DFT results

crystal, space group, theory, remark, theoretical band gap [eV]
tetragonal Ba3Cu3Sc4O12, I4/mcm, r²SCAN+U, -, 1.61
tetragonal In3AlSe4, I-42m, DFT-HSE06, -, 0.35
rhombohedral Al2WN4, R-3, G0W0 with spin-orbit coupling, -, 4.31
tetragonal Cu2BeTiTe4, P-42m, DFT-HSE06, -, 1.73
orthorhombic Ta2W6CoAl, Cmmm, DFT-r2SCAN, -, 0.00
CaMgTe2, I-42d, DFT-HSE06, -, 3.56
orthorhombic SmTiO2N, Pmn21, DFT-HSE06, 4f levels left out, 2.70
orthorhombic Pd3Pb3Bi4, Fmmm, r²SCAN+rVV10, -, 0.00
hexagonal NaTaS2, P-6m2, DFT-r2SCAN, -, 0.63
monoclinic Sr2BiGaO6, P21/c, DFT-HSE06, -, 2.10
tetragonal Pd2AuGa, P4/mbm, DFT-r2SCAN, -, 0.00
monoclinic CsOH·3H2O, P21/c, DFT-HSE06, -, 6.51
rhombohedral HfTiRu4Ge2, R-3m, DFT-r2SCAN, -, 0.15
hexagonal Zn2Ti3O8, P63mc, DD-RSH-CAM with spin-orbit coupling, -, 5.26
monoclinic NaHg2AlO4, P2/c, DFT-HSE06, -, 3.07
rhombohedral CaLaPTe, R3m, HSE06+D3, -, 1.21